DFT-r2SCAN gives MgPaF6 [I4/m] an energy above hull (E_hull) of 32 meV per atom, a cohesive energy per atom of 5.66 eV atom⁻¹, a calculated density of 4.29 g cm⁻³ and a heat of formation with spin-orbit effects included of -3.992 eV atom⁻¹.
DFT-HSE06 gives ordered RaSe0.5S0.5 [R-3m, no. 166] a calculated min. direct gap of 3.18 eV, a calculated band gap with SOC of 2.94 eV and a calculated E_g^dir (with SOC) of 2.94 eV.
DFT-r2SCAN gives Sc3Zn11 [Immm] a spectral extent of optical hyperbolicity of 0.00 eV and an absorptive part ε_2 of the interband dielectric function averaged from 800 to 2500 nm of 46.
DFT-r2SCAN predicts that intermetallic LuPtAl [Pnma, no. 62] has a number of 3p electrons per aluminum atom in filled states of 2.3 and a barycentre of the filled part of the Al 3p band referenced to the Fermi energy of -3.39 eV.
DFT-r2SCAN gives CuLaNO [P4/nmm, no. 129] an electric field gradient (EFG) V_zz at nitrogen nuclei of -1.39 ×10²¹ V/m², an EFG asymmetry (N) of 0.00, an absolute value of eQV_zz/h at the nitrogen nucleus of 0.688 MHz and a highest N NQR frequency of 0.516 MHz.
DFT-HSE06 predicts that cesium protactinium uranium oxide (Cs2Pa3UO12) [R-3m, no. 166] has a largest sphere-integrated O moment magnitude of 0.10 μ_B.
DFT-r2SCAN gives lithium actinium neptunium sulfide (LiAc2NpS5) [Cmc2_1, no. 36] an atomic volume of 24.6 Å^3/atom.
DFT-r2SCAN gives lithium calcium ruthenium fluoride (LiCaRuF6) [P-31c, no. 163] an E_f of -2.94 eV atom⁻¹.
r2SCAN+rVV10 gives PtBi4 [C2/c] a calculated E_gap of 0.00 eV.
DFT-r2SCAN predicts that Fe4Pd3Pt2 [C2/m] has a local magnetic moment on Pt of 0.42 μ_B.
DFT-HSE06 gives C28H16Cu2F8N2O10 [P-1] a calculated E_gap of 4.11 eV.
DFT-r2SCAN predicts that intermetallic Ni2MnAl [P4/mmm, no. 123] has a Re(ε) at 633 nm of -1.6 and a dielectric loss factor ε″ at 633 nm wavelength of 15.